rSCAN gives a thin (001)-oriented layer of Ti₃GaAl₂ (thickness ≈ 14 Å, indexed as {101} in the underlying tetragonal cell) a vacuum work function of 4.54 eV.
DFT (PBE) predicts that P substituting for Se (site 2 of 3) in a sheet of Sn₃S₂Se₃Te (substituted fraction x = 1/9) (remark: doubtful) has a vacuum work function of 5.84 eV.
DFT (LDA) gives the (101) surface of Zr2Fe (space group I4/mcm) (4.2 Å film) a vacuum work function of 3.89 eV.
rev-vdW-DF2 gives a sheet of Hf2SSeTe2 (space group Cm) (1 layer) a vacuum work function of 4.98 eV.
DFT (r2SCAN) gives the (110) tetragonal Al₂MnCu surface (space group P4/mmm) (film 7.9 angstroms in thickness) a vacuum work function of 4.68 eV.
rev-vdW-DF2 predicts that a thin (110)-oriented layer of Au₅Ag (film thickness ~8 Å, {210}-oriented with respect to the parent cubic axes) has a vacuum work function of 5.13 eV.
DFT (PBE) predicts that the (0001) hexagonal WPb₂ surface (space group P6₂22) (film 10.2 angstroms in thickness) has a vacuum work function of 4.14 eV.
hybrid DFT (HSE06) predicts that the (010) orthorhombic Nb₂WVO₈ surface (space group Cmm2) (film 10.2 angstroms in thickness) (remark: not the ground state; doubtful: this k-mesh is coarse for a metal) has a vacuum work function of 4.27 eV.